At the the study of adsorption in BEEF-vdW (on RPBE's structures) level, the (100) surface of Ti2Ru3O10 (Cmmm) (slab: large) shows a spread of the adsorption energy of O over BEEF-vdW's ensemble of 0.38 eV, a spread of the adsorption energy of OOH over BEEF-vdW's ensemble of 0.35 eV and a spread of the adsorption energy of O less that of OOH over BEEF-vdW's ensemble of 0.30 eV.